First-principles data

Calculations on trigonal GaAlWO₆ (P3̄1c) with GGA-PBEsol yield an electron effective mass m* of 1.05 mₑ. Calculations on thortveitite-type Sc₂Ge₂O₇ (C2/m) (-1.5% isotropic strain within the (100) plane) with rigid-ion Morse (force field) yield an E_strained − E_unstrained of 4.671 meV atom⁻¹ and a mean in-plane normal stress in the tension-positive convention of -4.006 GPa.